When AgZn₅ (F-43m, No. 216) is calculated with HSE12s (remark: doubtful), the ΔE (vs. P-62m phase) is 60.11 meV/atom.
We ran PBEsol+SOC on ScMnGe (I4/mmm, No. 139) (remark: doubtful: it includes the strain energy of another functional's geometry) and found that its ΔE (vs. P-62m phase) is 49.18 meV/atom.
We ran revTPSS on ScAuSn (Pnma, No. 62) (remark: doubtful: it includes the strain energy of another functional's geometry) and found that its ΔE (vs. P-62m phase) is 4.28 meV/atom.
We ran PBEsol+D3(BJ) on HgCu₅ (Amm2, No. 38) (remark: doubtful: it includes the strain energy of another functional's geometry) and found that its ΔE (vs. P-62m phase) is 38.71 meV/atom.